First-principles data

With DFT (r2SCAN), we obtain for LiMgBO3 (C2/c) a net moment of 0.00 μB/atom.
With DFT (r2SCAN), we obtain for K₂MgSiTe₄ (I4̄2m, No. 121) a density of 3.99 g/cm³ and a cohesive energy of 3.03 eV/atom.
With DFT-PBEsol, we obtain for (111)-oriented silicon strained by −3% and fully capped with CN and CF₃ groups in a 2:1 ratio a grafting energy of 0.406 eV per site.
With our DFT code (r²SCAN), we obtain for phosphorus-doped CdTe with a dopant concentration of 10^17.2 cm⁻³, grown at 1000 °C and anion share 0.2 a log10 of the holes per cm³ of 17.72, an acceptor level of 0.0498 eV and a supersaturation of -1.14 eV.
With DFT-PBE, we obtain for Cu₃Sb₄Se₈ (Pm, No. 6) a density of 5.64 g/cm³, an energy above competing phases of 24 meV/atom, a cohesive energy of 3.02 eV/atom and a states at Fermi level of 0.45 per eV per atom.
Calculations on Na₂CoIrS₄ (R3̄m, No. 166) with r²SCAN+rVV10 yield a net moment of 0.00 μB/atom.
Calculations on a PbTi₂SnO₆(001) slab (P4mm, No. 99) with r²SCAN+rVV10 (remark: may be polar) yield a surface energy of 0.85 J/m2.
With our DFT code (PBE-D4), we obtain for ZIF (M = Be, 2-position = Cl, 4,5-positions = N) a refractive index of 1.362, a static permittivity of 2.08 and a density of 1.14 g/cm³.
With VASP (PBE), we obtain for Sb in the Ag matrix at 400 °C a solute-vacancy binding energy of 0.260 eV, a solute's relaxation volume of 7.69 Å³, an attempt frequency of 1.93 THz and a log10 of the solute's D in cm²/s of -11.17.
With optB86b-vdW, we obtain for TlBiCl₆ (R3, No. 146) a volume of 29.4 Å³/atom.
With DFT (r2SCAN), we obtain for barium magnesium tetrafluoride (BaMgF₄) (Cmc2₁, No. 36) a mean surface energy of the equilibrium shape of 0.56 J/m², a share of the equilibrium shape on its main form of face of 46 %, a flatness of the equilibrium shape of 1.61, an elongation of the equilibrium shape of 1.19 and a formation energy of a 5 nm particle of -3.944 eV per atom.
Calculations on Ge: germanium with 1 As added and 2 Ge removed, in charge state +1, structure eb9b28 with our DFT code (PBEsol) yield an energy from the start of 0.34 eV.
With r²SCAN+rVV10, we obtain for Lu₄C₂PI (P6̄m2, No. 187) a mean surface energy of the equilibrium shape of 0.95 J/m², a share of the equilibrium shape on its main form of face of 55 %, a flatness of the equilibrium shape of 2.68 and an elongation of the equilibrium shape of 1.
With hybrid DFT (HSE06), we obtain for Si(111) with coverages θ_H = 2/3 and θ_I = 1/3 at strain ε = +0.7% an ionisation potential of 5.40 eV and an electron affinity of 4.32 eV.
Calculations on a crystal of MoS₂ with niobium doping of 10^19.9 per cm³, thermally annealed at 425 °C following 900 °C growth at anion share 0.4 under hydrogen at 10^−3.5 bar with our DFT code (r²SCAN) (remark: hydrogen from H2 or its compound with the anion, whichever gives it the lower chemical potential) yield a log10 of the holes per cm³ of 19.90, a log10 of the solubility per cm³ of 20.45 and a supersaturation of -0.299 eV.
Calculations on BiCuTe₂ (P6₃mc, No. 186) with r²SCAN+rVV10 yield a volume of 29.1 Å³/atom.
With DFT (r2SCAN), we obtain for Ca₂H₂Te (P3̄m1, No. 164) an energy of formation of -1.07 eV/atom.
Calculations on La₃Rh₄As₄ (Pmmm, No. 47) with DFT (r2SCAN) yield an energy of formation of -1.19 eV/atom.
Calculations on the system with formula SiHFI₂ with VASP (PBE-MBD) yield a lattice energy of 45.6 kJ/mol, a molar volume of 88.0 cm³/mol and a density of 3.43 g/cm³.
With DFT (r2SCAN), we obtain for TlAsTeO₆ (P312, No. 149) a density of 5.99 g/cm³, an energy above competing phases of -13 meV/atom and a cohesive energy of 3.84 eV/atom.
Calculations on threefold F beside Ti in polar HfO2 at Δμ(O) = −4 eV with VASP (HSE06 single points, Freysoldt) yield a depth of the first electron of 2.87 eV, a relaxation energy of the first electron of 0.884 eV and a binding energy of 0.0523 eV.
Calculations on the As point defect in the Al₈Ga₂₈N₃₆ host with HSE06 momentum matrix elements and transition energies yield a radiative electron capture coefficient of 5.29 10⁻¹³ cm³/s.
Calculations on GaSb, doped with 10^19.35 cm⁻³ Zn, grown at 625 °C with anion share 1 and 10^−2 bar of hydrogen, annealed at 450 °C with VASP (PBEsol) yield a log10 of the holes per cm³ of 19.39, an acceptor level of 0.0105 eV, a log10 of the compensating charge per cm³ of 14.24 and a supersaturation of -0.786 eV.
With r²SCAN+rVV10, we obtain for the (101) surface of La4Pb (I4/m) a work function of 2.76 eV.